Simulation summary

- AgCdGaTe3 in Cc, #9, temperature: 300, bands: hse06, carriers: electrons, doping: 19: strained cells' levels (r²SCAN, without spin-orbit coupling) deformation potential Ξ of the conduction band 5.9 eV
- La2MgNiO6 in R-3, #148: strained cells' levels (r²SCAN, without spin-orbit coupling) deformation potential Ξ of the conduction band 1.6 eV
- ZrGeO4 in I41/a: strained cells' levels (r²SCAN, without spin-orbit coupling) deformation potential Ξ of the conduction band 4.5 eV
- Re2SeS3 in P-1, #2: strained cells' levels (r²SCAN, without spin-orbit coupling) deformation potential Ξ of the conduction band 2.0 eV
- HgTeSe2 in C2/m: strained cells' levels (r²SCAN, without spin-orbit coupling) deformation potential Ξ of the conduction band 2.3 eV
- BaSe2S in P21, #4, temperature: 600, bands: hse06, carriers: electrons, doping: 19: strained cells' levels (r²SCAN, without spin-orbit coupling) deformation potential Ξ of the conduction band 0.7 eV
- BiScSe3 in P21/m, #11: strained cells' levels (r²SCAN, without spin-orbit coupling) deformation potential Ξ of the conduction band 1.8 eV
- Li2GeSe3 in Cmc21, #36: strained cells' levels (r²SCAN, without spin-orbit coupling) deformation potential Ξ of the conduction band 1.9 eV